We ran PBEsol on r2SCAN geometries on Ge_Ru substitutional defect in amorphous Ru50Ti50 (averaged over sites) (remark: not checked against measurements; a learned potential made the glass) and found that its substitutional defect formation energy (bulk Ge and bulk Ru reservoirs) is -0.76 eV. We ran HSE06 on Sc on Si's site next to Si on C's site in 4H-SiC [P63mc] (4H polytype, charge 0, spin 1/2, on the quasi-cubic site of C and the quasi-cubic site of Si, about C3v symmetry, nucleus: Si with 4 C at 1.88 to 1.96 Å, 6.77 Å from the atom with the most spin) and found that its net unpaired spin inside the atomic Voronoi polyhedron is 0.006 electrons, its site-projected net spin of s character (PAW sphere) is 0.001 electrons, its site-projected net spin of p character (PAW sphere) is 0.003 electrons and its integrated d spin density inside the atomic PAW sphere is 0.001 electrons. We ran r2SCAN on an O atom (bonded to 2 Ga and 1 Zn; 3.42 Å from the defect) at interstitial H (charge +1; as a hydroxyl; nearest metals Ga at 2.4 Å, Zn at 2.6 Å, Ga at 2.7 Å, Ga at 3.3 Å and In at 3.4 Å) in amorphous 1:2:1 indium-gallium-zinc oxide (remark: such values missed their lab check; a learned potential made the glass) and found that its ¹⁷O C_Q is 4.85 MHz and its asymmetry parameter η of the electric field gradient tensor is 0.09. When an In-on-Ga substitution neighboring a Mg-on-Ga substitution in monoclinic Ga2O3 (charge 0, spin 1/2, on the Ga site with 6 O at a mean 2.00 Å and the Ga site with 6 O at a mean 2.00 Å, about C1 symmetry, nucleus: O with 3 Ga at 1.84 to 1.96 Å, 3.05 Å from the atom with the most spin) is calculated with r2SCAN on HSE06 geometries (remark: in a test radical the isotropic part was over 25% off the all-electron value), the isotropic hyperfine interaction with the oxygen-17 nucleus is -6.19 MHz and the ¹⁷O anisotropic HFCC A_aniso (A∥ = A_iso + 2A_aniso) is -6.26 MHz.